{"formula": "In₃Ga₂P₃Sb₂", "sg": "Cm", "case": "neutral Ga antisite on the In site (next to 4 Sb), pure-element reservoirs, 30-atom supercell", "xc": "PET-OMat-S (machine-learned potential)", "formation energy [eV]": -0.37}
{"formula": "ordered Ta₀.₄Nb₀.₆N", "sg": "P6̄m2", "case": "neutral Nb antisite on the Ta site, pure-element reservoirs, 40-atom supercell", "xc": "DFT (r2SCAN)", "formation energy [eV]": 0.00}
{"formula": "MoSSe", "sg": "P6̄m2", "case": "neutral vacant Mo site (next to 6 Se), pure-element reservoirs, 24-atom supercell", "xc": "PBE+D3(BJ)", "formation energy [eV]": 5.11}
{"formula": "α-LiIO₃", "case": "neutral interstitial F, pure-element reservoirs, 30-atom supercell", "xc": "BLYP", "remark": "doubtful: it includes the strain energy of another functional's geometry", "formation energy [eV]": 0.41}
{"formula": "Sr2PbO4-type Cd₂SnO₄", "case": "neutral vacant Cd site, pure-element reservoirs, 28-atom supercell", "xc": "DFT-PBE", "formation energy [eV]": 4.30}
{"formula": "ordered Ge₀.₂₅Si₀.₇₅", "sg": "P2/m", "case": "neutral vacant Si site (next to 2 Ge and 2 Si), 32-site supercell, μ_Si at the Si-rich limit", "xc": "DFT-PBEsol", "formation energy [eV]": 2.67}
{"formula": "ordered Mg₀.₅Cd₀.₅S", "sg": "R3̄m", "case": "neutral interstitial O, pure-element reservoirs, 28-atom supercell", "xc": "DFT-PBE", "formation energy [eV]": -0.83}
{"formula": "TaSiC₂", "sg": "P3m1", "case": "neutral C self-interstitial, pure-element reservoirs, 36-atom supercell", "xc": "DFT-PBE", "formation energy [eV]": 2.13}
{"formula": "ordered Ta₀.₂₅Nb₀.₇₅N", "sg": "P6̄m2", "case": "neutral vacant Nb site (site 1 of 2), pure-element reservoirs, 32-atom supercell", "xc": "PET-OMAD-S (machine-learned potential)", "formation energy [eV]": 2.99}
{"formula": "AlAs", "case": "neutral As antisite on the Al site, 32-site supercell, μ_As at the As-rich limit", "xc": "DFT-PBEsol", "formation energy [eV]": 1.36}
{"formula": "Hf₂Ti₂C₃N", "sg": "R3̄m", "case": "neutral vacant Ti site, pure-element reservoirs, 32-atom supercell", "xc": "DFT-PBEsol", "formation energy [eV]": 9.14}
{"formula": "CsRbH2", "sg": "R-3m", "case": "neutral Rb-on-Cs antisite, 28-atom cell, from the pure elements", "xc": "DFT (LDA)", "formation energy [eV]": 0.12}
{"formula": "ordered Sc₀.₅Al₀.₅N", "sg": "P4/mmm", "case": "neutral vacant Al site, pure-element reservoirs, 64-atom supercell", "xc": "DFT-PBEsol", "formation energy [eV]": 5.64}
{"formula": "K2PO3F", "sg": "Pnma", "case": "neutral K vacancy (8-fold site), 28-atom cell, from the pure elements", "xc": "DFT-PBEsol", "remark": "doubtful", "formation energy [eV]": 4.67}
{"formula": "MgZn3S2Se2", "sg": "P3m1", "case": "neutral S vacancy (next to 3 Mg and 1 Zn), 32-atom cell, from the pure elements", "xc": "SCAN", "remark": "doubtful: it includes the strain energy of another functional's geometry", "formation energy [eV]": 4.46}
{"formula": "TiTaAl2", "sg": "Pmmm", "case": "neutral Ta vacancy, 32-atom cell, from the pure elements", "xc": "DFT-PBE", "remark": "doubtful: it includes the strain energy of another functional's geometry", "formation energy [eV]": 1.55}
{"formula": "GaAl₅As₆", "sg": "Pmm2", "case": "neutral As antisite on the Al site (site 3 of 3), pure-element reservoirs, 24-atom supercell", "xc": "PBE+D3(BJ)", "remark": "doubtful: it includes the strain energy of another functional's geometry", "formation energy [eV]": 2.23}
{"formula": "TaNb2N3", "sg": "R32", "case": "neutral Ta vacancy, under -1% of biaxial strain in the (0001) plane, 24-atom cell, from the pure elements", "xc": "SevenNet-l3i5+D3(BJ) (machine-learned potential)", "formation energy [eV]": 4.19}
{"formula": "TaSiAs", "sg": "P4/nmm", "case": "neutral interstitial H, pure-element reservoirs, 24-atom supercell", "xc": "PET-OMat-S (machine-learned potential)", "formation energy [eV]": 1.24}
{"formula": "ordered Sn₀.₂₅Si₀.₇₅C", "sg": "P4̄3m", "case": "neutral C antisite on the Si site, pure-element reservoirs, 32-atom supercell", "xc": "DFT-PBE", "formation energy [eV]": 4.25}
{"formula": "cubic SnTe", "case": "neutral vacant Te site, 32-site supercell, μ_Te at the Te-rich limit", "xc": "DFT-PBEsol", "formation energy [eV]": 1.99}
{"formula": "Al4Se3S", "sg": "Cm", "case": "neutral S interstitial, 32-atom cell, from the pure elements", "xc": "rev-vdW-DF2", "formation energy [eV]": -1.08}
{"formula": "Ga₂Al₂SnO₈", "sg": "C2/m", "case": "neutral vacant Ga site, pure-element reservoirs, 39-atom supercell", "xc": "r²SCAN+D3(BJ)-ATM", "formation energy [eV]": 10.61}
{"formula": "A15 Mo₃Ga", "sg": "Pm3̄n", "case": "neutral Mo antisite on the Ga site, 32-site supercell, μ_Ga at the Ga-rich limit", "xc": "PET-OMat-S (machine-learned potential)", "formation energy [eV]": 1.00}
{"formula": "YScNb₂O₈", "sg": "P2", "case": "neutral Y antisite on the Nb site (6-fold site), pure-element reservoirs, 24-atom supercell", "xc": "DFT-PBEsol", "formation energy [eV]": 3.13}
{"formula": "hexagonal FeGe", "case": "neutral vacant Ge site (site 2 of 2), 36-site supercell, μ_Ge at the Ge-rich limit", "xc": "MACE-MPA-0 (machine-learned potential)", "formation energy [eV]": 2.11}
{"formula": "LuSc₂F₉", "sg": "Cmmm", "case": "neutral Lu self-interstitial, pure-element reservoirs, 24-atom supercell", "xc": "DFT (r2SCAN)", "formation energy [eV]": 1.87}
{"formula": "SiP", "case": "neutral vacant P site (site 1 of 3) in a sheet, 36-site supercell, μ_Si at the Si-rich limit", "xc": "DFT-PBE", "remark": "doubtful", "formation energy [eV]": 2.47}
{"formula": "HfC", "sg": "I4/mmm", "case": "neutral interstitial O, -0.8% biaxial (001) strain, 32-atom supercell, C-rich conditions", "xc": "DFT-PBE", "formation energy [eV]": 1.34}
{"formula": "wurtzite SnC", "sg": "P63mc", "case": "neutral C vacancy, 36-atom cell, Sn-rich", "xc": "DFT-PBEsol", "formation energy [eV]": 2.21}
{"formula": "TiWPd2Si4", "sg": "P4/mmm", "case": "neutral W vacancy, 32-atom cell, from the pure elements", "xc": "DFT-PBEsol", "formation energy [eV]": 0.82}
{"formula": "ordered Hf₀.₂₅Zr₀.₇₅O₂", "sg": "P4̄2m", "case": "neutral vacant Zr site (site 1 of 2), pure-element reservoirs, 24-atom supercell", "xc": "DFT-PBE", "formation energy [eV]": 15.95}